formula & symmetry & system & functional & remark & result \\
\hline
MgPt₂Al & I4/mmm & point defect Ag_Mg, 1 out of 8 & PET-MAD-S 1.6 (machine-learned potential) & - & energy of substitution 1.54 eV \\
Ta2RuPt & I4/mmm & - & MACE-MPA-0 (machine-learned potential) & - & G_Hill 82.32 GPa; polycrystalline Young's modulus (Hill) 222.4 GPa; c11 308.4 GPa; c12 235.8 GPa; c13 189.7 GPa; c33 393.9 GPa \\
ZrNbN₂ & P6₃mc & point defect Zr_Nb (q = 0), 32-atom simulation cell & r2SCAN & - & mean radial displacement of the defect's first coordination shell (positive outward) 0.011 Å; maximum host-atom displacement Δr_max 0.067 Å \\
Sr₃Ga₂As₄ & C2/m & - & PET-OMat-S (machine-learned potential) & - & volume per atom 27.7 Å3/atom \\
SnGe7Se3Te5 & Pm & neutral Ge vacancy (site 1 of 7), 32-atom cell, from the pure elements & SevenNet-l3i5 (machine-learned potential) & - & formation energy 0.00 eV \\
Lu₂TiO₅ & Cmcm & - & MACE-MPA-0+D3(BJ) (machine-learned potential) & - & volume per atom 13.8 Å3/atom \\
SnB₄O₇ & Pmn2₁ & point defect Ga_B (site 1 of 2), 1 out of 16 & rVV10 & doubtful: it includes the strain energy of another functional's geometry & energy of substitution 2.71 eV \\
K2P2O5F2 & C2/c & Cs substituting for K, 1 in 8 & PBEsol & doubtful: the cell isn't fully relaxed & energy of substitution 0.11 eV \\
InGa₃Al₂P₆ & C2 & - & HSE06 & - & theoretical minimum direct band gap 2.292 eV \\
AuAg₂ & Fddd & point defect Cu_Ag (next to 8 Ag and 4 Au), 1 out of 16 & PBEsol & - & energy of substitution 0.27 eV \\
ZrSe₃ & P2₁/m & point defect Mo_Zr, 1 out of 12 & SCAN+rVV10 & doubtful & energy of substitution 3.82 eV \\
La₂NiSn₄(110) slab & Amm2 & t_film = 6.4 Å & r2SCAN & - & work function 3.73 eV \\